DFT results

DFT (r2SCAN) predicts that Y<sub>2</sub>TcH<sub>5</sub> (I4mm, tetragonal) has a theoretical density of 5.21 g/cm^3, an energy above the convex hull of competing phases of 33 meV atom⁻¹, a crystal binding energy relative to isolated atoms of 3.90 eV per atom and a total density of states (TDOS) at E<sub>F</sub> of 0.05 per eV per atom.
DFT (r2SCAN) predicts that K<sub>2</sub>Li<sub>3</sub>TlO<sub>4</sub> (P-1, triclinic) has a theoretical density of 4.44 g/cm^3, an energy above the convex hull of competing phases of 13 meV atom⁻¹ and a crystal binding energy relative to isolated atoms of 3.54 eV per atom.
DFT (r2SCAN) gives YAlSi (Cmcm, orthorhombic) a theoretical density of 4.07 g/cm^3, an energy above the convex hull of competing phases of -12 meV atom⁻¹, a crystal binding energy relative to isolated atoms of 4.80 eV per atom and a total density of states (TDOS) at E<sub>F</sub> of 0.28 per eV per atom.
DFT (r2SCAN) gives NaLaNb<sub>4</sub>O<sub>12</sub> (Pm, monoclinic) a theoretical density of 4.97 g/cm^3, an energy above the convex hull of competing phases of 24 meV atom⁻¹ and a crystal binding energy relative to isolated atoms of 6.62 eV per atom.
r2SCAN+rVV10 predicts that K<sub>2</sub>AgVS<sub>4</sub> (Fddd, orthorhombic) has a theoretical density of 2.99 g/cm^3, an energy above the convex hull of competing phases of -12 meV atom⁻¹ and a crystal binding energy relative to isolated atoms of 3.89 eV per atom.
In experiments on NbSbO4 (stibiocolumbite, Pna21), the density is 5.68 g/cm³ (calculated from unit cell, X-ray). DFT (r2SCAN) gives NbSbO<sub>4</sub> (Cc, monoclinic) a theoretical density of 5.62 g/cm^3, an energy above the convex hull of competing phases of 5 meV atom⁻¹ and a crystal binding energy relative to isolated atoms of 5.69 eV per atom.
DFT (r2SCAN) gives Mg<sub>6</sub>SnSi<sub>2</sub> (Immm, orthorhombic) (spin-restricted) a theoretical density of 2.61 g/cm^3 and a crystal binding energy relative to isolated atoms of 2.75 eV per atom.
optB86b-vdW predicts that CaMg<sub>4</sub>Sb<sub>2</sub>Te<sub>2</sub> (R-3m, rhombohedral) has a theoretical density of 4.28 g/cm^3 and an energy above the convex hull of competing phases of 34 meV atom⁻¹.